Calculations on Cu2O2Sr (I4_1/amd) with r2SCAN+rVV10 yield a total magnetic moment per atom of 0.0 μ_B/atom.